With an optimally tuned hybrid, we obtain for magnesium silicofluoride (space group R-3) a theoretical energy band gap of 14.4 eV.

Calculations on YbAgSb (space group P63mc) with DFT-r2SCAN yield a shear modulus of elasticity of 29 GPa and an elastic modulus (E) of 75 GPa.